Calculated properties

Ta (space group P42/mnm), B trapped at a vacancy, the lowest of the inequivalent Ta sites, B next to 10 Ta, including the vacancy's formation, B taken from B2H6 with release of H2; PBEsol on rescaled r²SCAN geometries (remark: not checked against measurements); heat of solution without zero-point correction 0.92 eV; energy of dissolution (r2SCAN ZPVE included) 0.53 eV
Ni_i in amorphous GeO$_{2}$, total charge +1, E$_{F}$ halfway between the band edges, sample mean over cells with the metal at each cell's lowest-energy site; DFT-r2SCAN (remark: not checked against measurements; a learned potential made the glass); dissolution energy relative to bulk Ni 0.50 eV; formation energy with μ_Ni set to the energy of an isolated Ni atom -4.09 eV
Nb$_{4}$N$_{3}$ (space group I4/mmm), nitrogen-site cadmium, most stable of the symmetry-inequivalent sites; DFT-r2SCAN (remark: not checked against measurements); Cd impurity formation energy, referenced to bulk Cd and N$_{2}$ 9.59 eV
TaSi2 (space group P6222), In on Ta's site; optB86b-vdW on r²SCAN geometries (remark: not checked against measurements); solution energy of In relative to bulk In and bulk Ta 4.76 eV
AlIr (space group Pm-3m), interstitial iodine atom, energetically preferred site, I surrounded by 2 Al and 4 Ir, off-site Al host atoms, with respect to the isolated I2 molecule; PBEsol on rescaled r²SCAN geometries (remark: not checked against measurements; the real crystal is probably full of vacancies, unlike this ideal one; the small cell strains the interstitial, raising its energy); heat of solution without zero-point correction 13.08 eV; energy of dissolution (r2SCAN ZPVE included) 13.12 eV
Ni3Si (space group Pm-3m), interstitial Fe; optB86b-vdW on r²SCAN geometries (remark: not checked against measurements; it pushes an atom of Ni off its site); dissolution energy of Fe, referenced to bulk Fe 3.86 eV
IrO$_{2}$ (iridium dioxide) (space group P4$_{2}$/mnm), oxygen-site bismuth; RPBE on r²SCAN geometries (remark: not checked against measurements); Bi impurity formation energy, referenced to bulk Bi and O$_{2}$ 7.99 eV
an extra Y atom in amorphous LaAlO3, charge +3, Fermi level at mid-gap, mean over cells' lowest sites; HSE06 on r²SCAN geometries (remark: not checked against measurements; a learned potential made the glass); formation energy with μ_Y set to the energy of an isolated Y atom -8.48 eV